Calculated properties

Crystal	Space group	Theory	Hyperbolic spectral bandwidth Δ(ħω) [eV]	Average imaginary part of the interband relative permittivity (800–2500 nm)
ScHf₂InC (scandium hafnium indium carbide)	P4/mmm	r²SCAN	0.00	5.7